Cu2ZnSiSe3Te (Cm), point defect Hg_Cu, 1 in 8
functional: HSE06
remark: doubtful: it includes the strain energy of another functional's geometry
substitutional energy: 1.82 eV

Ta2Nb2Mn (I4/mmm), point defect W_Ta, 1 in 10
functional: PET-OMAD-S (machine-learned potential)
substitutional energy: 0.39 eV